First-principles data

We ran r2SCAN+rVV10 on rescaled rev-vdW-DF2 geometries on F at a subsurface interstitial site of the Al/Ir-terminated IrAl(110) surface (the most weakly bound atom of an adsorbed layer of 5.9 F atoms/nm² (3 per cell), with the others left on the surface, most stable site up to 2.15 Å deep) (remark: the same calculation in rev-vdW-DF2 missed its lab check on pure metals; a whole plane shifted sideways, so it may depend on the slab's size) and found that its E_rel with respect to F_ads is 5.20 eV.
When an O atom (bonded to 1 In and 3 Ga; 2.81 Å from the defect) at an O vacancy holding one H (charge +1; as H on metal; the missing O was bonded to 1 In and 2 Ga; nearest metals Ga at 2.0 Å, In at 2.1 Å, Ga at 3.0 Å, Ga at 3.1 Å and Ga at 3.6 Å) in indium gallium oxide (amorphous, 1 In per 5 Ga) is calculated with r²SCAN (remark: such values missed their lab check; a learned potential made the glass), the NQCC C_Q for ¹⁷O is 2.91 MHz and the electric-field-gradient (EFG) asymmetry η is 0.26.
When SiCl4 adsorbed on Si-terminated PtSi(011) (axes b < a < c) precovered with 3.8 CH3 per nm² (1.58 nm² cell) is calculated with optB88-vdW//rev-vdW-DF2 (remark: the same calculation in rev-vdW-DF2 missed its lab check on clean surfaces), the energy of adsorption (negative = exothermic) is -0.59 eV and the change in adsorption energy relative to the clean surface (positive = weaker binding) is -0.08 eV.
We ran RPBE on r2SCAN geometries on La migration by the vacancy mechanism in OsAl (Pm-3m) (on Al's site, paired with a vacancy of Al) (remark: the same calculation in r2SCAN missed its lab check; an upper bound) and found that its activation energy of diffusion at a fixed vacancy concentration is 3.15 eV.
We ran r²SCAN on an O vacancy near the interface of SiO2 on Si(001) (3.1 Å into the amorphous SiO2 from interface 2, at a site bonded to 2 Si) (remark: one site in one model; the carrier is trapped on other atoms nearby; its rebonding leaves an atom further out short of a bond; the defect moves or rebonds away from this site; the same calculation in HSE06 missed its lab check) and found that its U_eff = E(q+1) + E(q−1) − 2E(q) at q = 0 is 3.84 eV.
When the aqueous cleavage of the Si-Si bond of SiH2-SiH2 in the ring SiH2(SiH2)4 (a cluster model of amorphous silicon) by HF (3 further explicit waters, etchant at 1 mol/L, direct path with no adduct) is calculated with ωB97M-V/C-PCM//B3LYP-D4 (remark: this method missed its lab check; the change with temperature is unreliable), the log₁₀(k_TST/s⁻¹) per bond (80 °C, [etchant] = 1 M) is -5.6.
When interstitial Mg (Mg_i) diffusion in tetragonal iridium dioxide (P42/mnm, #136) is calculated with RPBE on r2SCAN geometries (remark: not checked against measurements; a structure wasn't relaxed in its final electronic state; too small to resolve in some methods), the energy barrier for migration parallel to [001] is 0.02 eV and the migration barrier in all three dimensions is 1.90 eV.
We ran r2SCAN-D4//ωB97X-D3(BJ) on the reactant complex of the gas-phase ligand exchange NbBr5 + Al(N(CH3)2)3 → Nb(N(CH3)2)Br4 + Al(N(CH3)2)2Br (singlet) (remark: not checked against measurements) and found that its 298 K enthalpy referenced to the isolated reactants is -47.8 kJ mol⁻¹.
We ran LDA on Pb-doped BaTiO3 perovskite (4 Pb replacing Ba per 8 f.u.) (one quasi-random cell, stress-free) (remark: not checked against measurements) and found that its ΔE vs. 0.5 BaTiO3 (perovskite) + 0.5 PbTiO3 (perovskite) is 7.5 meV per formula unit.
When the •As(Ga2As) dangling bond near the Al2O3/GaAs(001) interface with As termination (1.6 Å into the GaAs from interface 2, the lower As-terminated (001) face of GaAs against Al2O3, total charge 0, reaction: As• + NH3 → As-NH2 + H) is calculated with RPBE (remark: one path at one site in one model; the released atom ends up bonded, not free; an end point may not be fully relaxed; the bonds that change differ from those named; more than one step, with one saddle converged; not checked against measurements), the E_TS − E_FS is 0.81 eV.
When the band of the Si-O stretch of O bonded to Hf and Si (mixed with the Hf-O stretch of O bonded to Hf and Si; one mode per cell) at the reacting site after the step O-HfI3* + H2S → O-HfI2(SH)* + HI (earlier: HfI4 binds at O-H and loses I as HI) on (101)-oriented alpha-cristobalite SiO2 with 4.9 Q3 Si-OH surface sites per nm² (1.6 nm² cell) is calculated with PBEsol (remark: not checked against measurements; the product may have lower forms), the IR intensity per cell from the dynamic dipole normal to the surface is 170 km/mol.
When a defect pair of a Ga-for-Al substitution and a La-for-Al substitution in α-aluminium oxide (charge +1, spin 1/2, about C1 symmetry, nucleus: Ga with 5 O at 1.82 to 2.12 Å, part of the defect, 2.36 Å from the atom with the most spin) is calculated with PBEsol on HSE06 geometries (remark: the isotropic part lacks core polarization), the isotropic hyperfine parameter a(⁶⁹Ga) is -32.4 MHz and the ⁶⁹Ga anisotropic hyperfine parameter b (A∥ = a + 2b) is -0.67 MHz.
When a Cr-for-B substitution in zinc blende boron nitride (net spin 4 μB at charge -1 and 5 μB at charge -2) is calculated with r2SCAN + one-dimensional multiphonon theory with HSE06 coupling (remark: such values missed their lab check badly, and real capture can be far faster), the direct non-radiative multiphonon capture cross-section for electrons at 300 K, defect initially in charge state -1 is 1.1e-18 cm².
We ran rev-vdW-DF2 on MoO2Br2(ads) on Al-precovered Mo(321) with an Al areal density of 5.4 × 10^14 cm⁻² (1.11 nm² cell) (remark: this method missed its lab check on clean surfaces; it may split as it lands) and found that its energy of adsorption (negative = exothermic) is -5.46 eV.
When an isolated Mn adatom on clean Ta-terminated θ-TaN(0001) (unreacted with the surface) is calculated with PBEsol (remark: the same calculation in r2SCAN+rVV10 missed its lab check), the E_b = E_slab + E_atom − E_slab+atom is 3.76 eV.
We ran TASK on r2SCAN geometries on F-43m ZnSe with [Al_Zn] = 1.4×10²¹ cm⁻³ (6.25% of Zn sites) (periodic array of neutral dopants, at the undoped r2SCAN lattice, no spin-orbit coupling) (remark: not checked against measurements) and found that its Ω_cell × rms electron–dopant matrix element M_kk′ for k and k′ 1.11 Å⁻¹ apart at 1.25 eV from the band edge is 8 eV Å³.